Calculated properties

- Ru(CO)3 on Ru(0001) with 7.9 preadsorbed O atoms per nm², A = 1.02 nm²: r²SCAN+rVV10//rev-vdW-DF2 (remark: the same calculation in rev-vdW-DF2 missed its lab check on clean surfaces) formation energy (reference phases: Ru(s), CH4(g), H2O(g), H2(g)) 5.67 eV, adsorption energy relative to that on the clean surface (positive = destabilized) 1.61 eV
- gaseous FeCp, name: (cyclopentadienyl)iron: ωB97M-V//ωB97X-D3(BJ) (remark: not checked against measurements; a ground state's spin is unsure) vertical electron affinity EA_v 0.75 eV, adiabatic electron affinity 0.87 eV
- diamond cubic Si in Fd-3m, B on Si's site next to Ga on Si's site, in its lowest form at each charge: HSEsol (remark: the pair may not be bound) (-1/-2) CTL above the VBM 0.38 eV, pressure coefficient of the energy separation from the VBM up to the (-1/-2) level -8 meV/GPa, pressure coefficient of the energy separation from the (-1/-2) level up to the CBM -9 meV/GPa
- Si-terminated ZrSi2(021) surface with an adsorbed CHC layer (lattice constants c < a < b), A = 0.92 nm²: optB88-vdW//rev-vdW-DF2 (remark: not checked against measurements; the surface itself rearranges) average formation energy per adsorbate at a coverage of 9.8 nm⁻², relative to gas-phase CH4 and H2 3.12 eV, average formation energy per adsorbate at a coverage of 12.0 nm⁻², relative to gas-phase CH4 and H2 3.37 eV
- freestanding ZrO2 membrane with (100) faces and 6 cation layers, derived from the antipolar orthorhombic Pbca polymorph, indexed using lattice constants 10.1 × 5.3 × 5.1 Å, double-sided O adsorption as peroxo species, +2 O per face per lateral cell of 27 Å²: one-shot HSE06 on r²SCAN+rVV10 orbitals and geometries (remark: not checked against measurements; the k-mesh can miss a band edge) EA (bulk band edge, mean of both faces) 4.62 eV
- α-cristobalite SiO2(101) with 4.9 single silanols per nm², etch step (*O)3Ti(OH) + HF(g) → (*O)3TiF + H2O(g) (HF replacing OH; Ti in place of the reacting Si atom), 1.63 nm² cell: HSE06-D3(BJ)//r²SCAN+rVV10 with a ωB97M-V cluster correction (remark: r2SCAN+rVV10 missed its lab check on barriers; a higher saddle may lie on the way; the saddle covers only a later part of the step; the saddle covers only part of the step) backward barrier from the surface-bound products 0.18 eV
- aminated m-HfO2(001) with 3.8 bridging NH2/nm² and 3.8 bridging OH/nm², Br atom (bonded to Hf of the surface; accepting an H bond from N, accepting 2 H bonds from O) of reacted HBr (split into Br (on Hf) and H (on O)), adsorbed at an areal density of 0.95/nm²: r²SCAN on r²SCAN+rVV10 geometries (remark: the surface is metastable, as it has a lower form; other products may be lower) Q_Bader of Br (ground state) -0.71 e, Bader atomic charge q(Br) in the core-hole final state, hole charge counted 0.06 e, change in adsorbate Bader electron population from the ground state to the core-hole state (overestimates electron transfer) 0.23
- S substituting for Si at the metastable form of the coincidence interface of C54 TiSi2(001) with N-terminated TiN(111), solute coverage of one atom per 1.38 nm², surface unit cells matched 7:19, relative rotation 4.2°, -3.1% and -3.6% strain on TiN, a < b < c setting: r²SCAN (remark: not checked against measurements; an idealized interface, with no sites tried inside the TiN; the clean interface may be only metastable; the host has moments that may be an artifact; the conductor would break within itself first; the fracture surfaces are metastable) free surface segregation energy, bulk TiSi2 substitutional site → TiSi2 fracture surface (negative when surface-bound) -3.17 eV
- amorphous In-Ga-Zn oxide (In:Ga:Zn = 1:2:1), O atom (neighbours Ga at 1.85 Å (which has 5 O), Ga at 1.86 Å (4 O), Zn at 1.90 Å (4 O)), defect-free, quenched sample 4, 1 eV broadening, energy scale calibrated to ZnO's measured peak: LAK with a full core hole on r²SCAN geometries (remark: such values missed their lab check; a learned potential made the glass) photon energy at which the O K-edge absorption cross section first reaches 0.25 Mb 532.65 eV, O K-edge XAS centroid (528–548 eV) 539.06 eV, O K-edge XAS peak position (1st of 3 peaks) 535.3 eV, photon energy of O K-edge absorption peak 2 of 3 537.9 eV, O K-edge absorption peak energy (3rd of 3 peaks) 540.5 eV
- (Sc, Ta) co-doped rutile TiO2 with 2 Sc and 2 Ta on Ti sites in 8 formula units, lowest arrangement found, stress-free, space group Ima2, the ideal rutile cell's axes a ≤ b: GGA-PBEsol (remark: not checked against measurements; functionals disagree on whether it's polar; the cell is polar, so this may be a frozen ferroelectric's response; undoped rutile TiO2 comes out much too soft; includes local shifts around the defects) polarization P from ionic displacements and formal charges 5.0 μC/cm2
- the aqueous cleavage of the Si-N bond of Si(OH)3-NH2 (a cluster model of silicon nitride) by two HF, 3 further explicit waters, etchant at 1 mol/L, its parts already together, associative path: ωB97M-V/SMD//B3LYP-D4 (remark: this method missed its lab check; the change with temperature is unreliable; ωB97M-V's Si-N barriers are far below those from measured etch rates) ΔG‡(80 °C, largest rise from reactants or any earlier minimum) 15.0 kJ mol⁻¹, base-10 logarithm of the per-bond Eyring rate in s⁻¹ at 80 °C and a pre-associated etchant concentration of 1 mol L⁻¹ 10.7
- amorphous Ga2O3, H atom (neighbours Ga at 1.60 Å (which has 4 O), Ga at 2.14 Å (5 O), Ga at 2.19 Å (4 O); nearest O at 2.54 and 2.56 Å; H at 2.15 Å) at an O vacancy holding two H (charge 0; as two H on metals; the missing O was bonded to 3 Ga; nearest metals Ga at 1.7 Å, Ga at 1.9 Å, Ga at 2.1 Å, Ga at 2.9 Å and Ga at 3.2 Å): HSE06 on r²SCAN geometries (remark: such values missed their lab check, which had only other elements; a learned potential made the glass) quadrupolar coupling C_Q(²H) 0.071 MHz, asymmetry parameter η of the electric field gradient tensor 0.20
- InGaZnO4 in P2/m, Cr incorporated on the Ga sublattice, Ga and Zn ordered in rows, charge +1, spin 1, about Cs symmetry, nucleus: In with 6 O at 2.16 to 2.27 Å, 3.61 Å from the atom with the most spin: HSE e²Qq/h of ¹¹⁵In 210 MHz, ηQ 0.52, spin-up minus spin-down electron count in the atom's Voronoi cell 0.003 electrons, s-orbital spin population in the atom's PAW sphere 0.001 electrons, p-orbital spin population in the atom's PAW sphere 0.002 electrons
- O vacancy filled by one H in amorphous In-Ga-Zn oxide, In:Ga:Zn atomic ratio 2:1:3, site average: HISS (remark: a learned potential made the glass; not checked against measurements; leaves out sites that trap nothing, so probably too deep for the whole film; some of its traps are shallow in r2SCAN, and may ionise in a larger cell) (+1/-1) CTL below the CBM -0.52 eV, (+1/-1) charge transition level below the conduction band minimum, after any downhill hop in each charge state -0.54 eV
- aqueous [CuF3(H2O)]⁻, square planar, doublet: ωB97M-V/SMD//B3LYP-D4 with no outer waters partial charge on Cu from IAO population analysis 1.48 e, average IAO charge per F ligand -0.85 e, sum of IAO atomic charges over the coordinated water molecule 0.08 e, IAO charge on the most positive H 0.434 e, spin density condensed to the copper atom 0.76
- normal spinel MgAl2O4, Mo incorporated on the Mg sublattice: G0W0 from r²SCAN + r²SCAN relaxation energies (remark: less sure for a partly filled d or f shell; an unsure finite-size correction; the host's gap may be too narrow; not converged with the cell's size; not checked against measurements) (+4/+3) CTL above the VBM 1.73 eV
- SiC in P63mc, recoiling Si atom, 4H polytype, on one of the polytype's inequivalent sites, bonded to 4 C, 192-atom cell at 0 K, kicked along [-0.2 -0.8 1 0.35], 54° from pointing at a bonded neighbour, on a line that passes 0.7 Å from the Si atom 4.3 Å ahead, one trajectory after a recoil of 67.5 eV: r²SCAN molecular dynamics potential energy relative to the perfect crystal at 3.67 fs 6.10 eV, potential energy relative to the perfect crystal at 5.28 fs 9.14 eV, potential energy relative to the perfect crystal at 7.5 fs 11.35 eV, potential energy relative to the perfect crystal at 10.97 fs 16.15 eV, potential energy relative to the perfect crystal at 16.72 fs 32.18 eV, potential energy relative to the perfect crystal at 24.44 fs 27.11 eV
- charge-compensated Mn-doped tetragonal HfO2 (P42/nmc) with Mn on 3.12% of cation sites and vacancies on 1.56% of O sites, fully relaxed, single Hf31MnO63 SQS: r²SCAN+rVV10 (remark: not checked against measurements) calculated VBM–CBM gap (counting any defect levels) 2.83 eV
- *SiHF2 → *SiF2 + *H over Mo(111): optB88-vdW//rev-vdW-DF2 (remark: not checked against measurements) reaction energy relative to isolated adsorbed species, without coadsorbate interactions -0.12 eV
- BPSG oxide with atomic ratios B/Si = 3/14 and P/Si = 2/14 (simulation cell Si28B6P4O75), reaction Si-O + NH3 → Si-NH2 + H-O of one molecule with one Si-O bond, at one 1.66 Å bond in a linkage with Si–O–P angle 123°, chosen for a low saddle-point energy, nearest neighbours 4 O for the attacked Si and 1 P plus 1 Si for the leaving O: r²SCAN on r²SCAN+rVV10 geometries (remark: the same calculation in r2SCAN+rVV10 missed its lab check on reaction energies; the glass is a bond-switching model; other bonds change too; includes a lasting rearrangement of the glass) E(product) − E(empty glass) − E(free molecule) 0.21 eV
- amorphous Al2O3 with 7.2 OH groups/nm², surface O atom (bonded to 2 Al; accepting an H bond from O; 2.5 Å below the surface's top heavy atom): r²SCAN ΔSCF on r²SCAN+rVV10 geometries (remark: one small patch, and a learned potential made the glass; the surface is metastable, as it has a lower form) O 1s XPS binding energy on the vacuum scale with single-line experimental calibration 535.84 eV, O 1s binding energy shift relative to the substrate peak -0.19 eV, O 1s initial-state shift vs. the substrate line -0.37 eV, final-state term of ΔEB(O 1s) relative to the substrate peak 0.18 eV
- non-crystalline In–Ga–Zn oxide with [In]:[Ga]:[Zn] = 1:1:4, Zn atom (neighbours O at 1.91, 1.98 and 2.01 Å; nearest metal Zn at 2.84 Å; 1.88 Å from the defect) at an O vacancy (charge +1; the missing O was bonded to 1 Ga and 2 Zn; nearest metals Ga at 1.7 Å, Zn at 1.9 Å, Zn at 2.8 Å, Ga at 3.3 Å and Zn at 3.4 Å): r²SCAN (remark: not checked against measurements; a learned potential made the glass; the isotropic part lacks core polarization; this form is never the stable one in HSE06) ⁶⁷Zn isotropic hyperfine parameter A_iso 154 MHz, smallest-magnitude principal component of the zinc-67 hyperfine interaction 144 MHz, ⁶⁷Zn hyperfine principal value (intermediate in magnitude) 147 MHz, ⁶⁷Zn hyperfine coupling Azz (largest-magnitude principal value) 170 MHz
- dissociation of gaseous LaO(OH) into LaO and OH: r²SCAN-D4//ωB97X-D3(BJ) (remark: not checked against measurements) bond strength (BDE, 0 K) 4.71 eV
- pristine W(110), ordered monolayer of the carboxylic acid C11H5F17O2 (R-COOH → RCOO* + ½ H2, R = 1H,1H,2H,2H-perfluorodecyl), packing density 2.36 molecules/nm², 1 per supercell: rev-vdW-DF2 (remark: this kind of calculation missed its lab check; such changes were mostly too negative) work-function modification Δϕ due to the coating -1.37 eV